At the r2SCAN+rVV10 level, monoclinic Sr₂LaYSe₄ (space group P2/m) shows an interband part of Im ε(ω) at a photon energy of 0.5 eV of 1.6, an interband part of Im ε(ω) at a photon energy of 0.75 eV of 6.9, an interband part of Im ε(ω) at a photon energy of 1 eV of 3.8, an interband part of Im ε(ω) at a photon energy of 1.25 eV of 1.6, an interband part of Im ε(ω) at a photon energy of 1.5 eV of 1.3 and an interband part of Im ε(ω) at a photon energy of 2 eV of 1.8.
At the r2SCAN+U level, rhombohedral KCr₃(SO₄)₂(OH)₆ (space group R-3m) shows a mean net atomic charge of K from Bader analysis of 0.88 e, a mean net atomic charge of Cr from Bader analysis of 1.96 e, a mean net atomic charge of H from Bader analysis of 0.62 e, a mean net atomic charge of S from Bader analysis of 4.09 e and a mean net atomic charge of O from Bader analysis of -1.33 e.
According to r2SCAN, trigonal K₃InC₁₂O₁₂F₁₈ (space group P-3) has a bulk modulus divided by modulus of rigidity of 2.10, a longitudinal sound velocity vL of 2.71 km/s, a transverse acoustic velocity of 1.46 km/s, a mean sound velocity vm of 1.63 km/s, a Debye temperature of 201 K and a minimum phonon thermal conductivity of 0.54 W/m·K.
At the r2SCAN+rVV10 level, monoclinic TlAsO₂ (space group Cc) shows a main component Vzz of the EFG tensor at Tl of 9.66 ×10²¹ V/m², an EFG asymmetry (Tl) of 0.15, a main component Vzz of the EFG tensor at As of -29.9 ×10²¹ V/m², an EFG asymmetry (As) of 0.37, an As quadrupolar coupling constant CQ (absolute value) of 225 MHz and a highest As NQR frequency of 115 MHz.
According to r2SCAN+rVV10 shifted to the HSE06 gap, hexagonal MoSeS (space group P-6m2) has a refractive index n (λ → ∞) of 3.58, an optical dielectric constant of 12.8, an index of refraction n for 589 nm light of 4.63, a long-wavelength refractive-index anisotropy of 0.791, an optical anisotropy Δn (589 nm) of 1.760 and an optical absorption edge at 1 μm⁻¹ (direct transitions only) of 1.83 eV.
According to r2SCAN+rVV10, monoclinic ordered Cs₀.₅Rb₁.₅AuP (space group Pm) has a computed smallest direct band-gap energy Eg,dir of 1.03 eV and a computed energy gap including spin-orbit interaction of 0.97 eV.
According to r2SCAN+rVV10, the 119Sn Mössbauer spectrum of monoclinic Sn₂P₂Se₆ (space group P2₁/c) has a Sn isomer shift δ (vs. CaSnO₃ or SnO₂) of 3.80 mm/s, a quadrupolar splitting for Sn of 0.60 mm/s, a main component Vzz of the EFG tensor at Sn of -6.99 ×10²¹ V/m² and an EFG asymmetry (Sn) of 0.52.
According to HSE06, monoclinic C₁₂H₁₀CuN₄O₄ (space group P2₁/c) has a computed VBM–CBM gap of 3.5 eV.